Calculated properties

When the elementary step Co(CH3CH(CH2)NC(CH3)NCH(CH3)CH3)* ⟶ Co* + CH3CH(CH2)NC(CH3)NCH(CH3)CH3* on Al/Co-terminated CoAl(110) is calculated with RPBE//rev-vdW-DF2 (remark: this method puts whole depositions too far uphill; the program warned about an electronic state; may include the slab's own magnetism), the reaction energy at infinite separation of the adsorbed species is 0.29 eV.

We ran rev-vdW-DF2 on Cl atom transfer from adsorbed CH3Cl to the Si-terminated (112) surface of tetragonal WSi2, leaving CH3* (remark: this method missed its lab check) and found that its Ea from the adsorbed reactant is 0.58 eV and its transition-state energy referenced to the vapour-phase reactant is 0.22 eV.

When an N atom (bonded to 2 C and Si; one of 2 alike) of intact adsorbed SiMe2(NMe2)2 on p(2×2)-O/Ir(111) (0.25 ML, fcc hollow) (0.98 nm⁻² coverage) is calculated with PBEsol ΔSCF on r2SCAN+rVV10 geometries (remark: not checked against measurements), the chemical shift of the nitrogen 1s binding energy relative to N with 2 C and one Si as neighbours in bis(dimethylamino)dimethylsilane vapour, with the surface's pre-adsorption work function added is 0.30 eV.

We ran ωB97M-V//ωB97X-D3(BJ) on the gas-phase reaction MoH2Cp2 + Si(OH)4 → MoH2(OSi(OH)3)Cp + CpH (second reactant: a molecular model of a silanol, in a model with no Si-H; surface modeled: silica) and found that its Eckart transmission coefficient for the highest-energy transition state at 100 °C is 3.3, its Eckart transmission coefficient for the highest-energy transition state at 200 °C is 2.1, its Eckart transmission coefficient for the highest-energy transition state at 300 °C is 1.6 and its Eckart transmission coefficient for the highest-energy transition state at 400 °C is 1.4.

When AlH3F(ads) → AlH2F(ads) + H(ads) on the Ru(0001) surface is calculated with rev-vdW-DF2, the Al–H distance in the transition state, breaking bond is 2.49 angstrom, the magnitude of the imaginary vibrational wavenumber at the saddle point, slab kept rigid is 415 cm-1, the transition-state net Bader charge of the adsorbate is 0.35 e and the ZPE difference between transition state and initial state is -0.06 eV.

We ran HSE06 on Li(Mg) in rutile MgF2 (remark: the host's gap may be too narrow; not checked against measurements) and found that its ε(0/1-) − Ev is 0.92 eV and its Ec − ε(0/1-) is 8.55 eV.

When the etch step (*Si)3Si• + SF6(g) → (*Si)3SiF + SF5(g) (the dangling bond taking F from SF6) on H-covered Si(111) with one adatom bound to each topmost Si (in-plane cell area of 1.15 nm²) is calculated with r2SCAN+rVV10 (remark: not checked against measurements), the adsorption energy E_ads before reaction (negative = exothermic) is -0.19 eV, the energy of the separated products relative to the separated reactants is -1.52 eV, the E(adsorbed products) − E(separated reactants) is -1.78 eV and the desorption energy of the gas-phase product is 0.26 eV.

When Au on W's site at the top of the slip by 1/2[1-11] on (110) in W [Im-3m] is calculated with PBEsol on r2SCAN geometries (remark: not checked against measurements; the reference site may not be converged), the segregation energy at the site closest to the fault plane (negative = bound) is -1.228 eV.

We ran optB88-vdW//rev-vdW-DF2 on the reaction Co(CO)4(g) → Co(s) + 4 CO(g) (remark: this method missed its lab check, putting depositions too far uphill) and found that its ZPE-uncorrected reaction energy (electronic energies only) is 2.31 eV, its ΔG_rxn (200 °C, each gas at 1 bar) is 0.22 eV, its ΔG_rxn (300 °C, each gas at 1 bar) is -0.17 eV and its ΔG_rxn (400 °C, each gas at 1 bar) is -0.56 eV.

We ran ωB97X-D3(BJ) on the homogeneous gas-phase protolytic reaction between SiH(CH3)3 and HI producing SiHI(CH3)2 and CH4 and found that its Si–C interatomic distance for the bond that reacts in the first reactant is 1.87 angstrom, its Mayer bond index for the Si-C bond that reacts in the first reactant is 1.11, its Hirshfeld charge of Si in the first reactant is 0.36 e, its d(H–I) of the reacting bond in the second reactant is 1.61 angstrom and its MBO(H–I) for the reacting bond in the second reactant is 0.99.

We ran ωB97M-V/SMD//B3LYP-D4 on Si-Si bond oxidation by H2O2 in water (silicon cluster model Si(OH)3-SiH3) (1 further explicit water, etchant at 1 mol/L, multistep oxidation) (remark: this method missed its lab check) and found that its overall free-energy barrier ΔG‡ (25 °C, largest climb from the reactants or any earlier minimum) is 107.7 kJ/mol, its decadic logarithm of the Eyring–Polanyi rate per bond in s⁻¹ at 25 °C with etchant at 1 mol dm⁻³ is -6.1 and its log10 k_Eyring (second order, per bond, k in L mol⁻¹ s⁻¹, dilute limit, 25 °C) is -6.1.

When the gas-phase dissociation AlCl2(NMe2) → AlCl(NMe2) + Cl is calculated with ωB97M-V//ωB97X-D3(BJ) (remark: not checked against measurements), the bond dissociation energy at 0 K is 5.20 eV.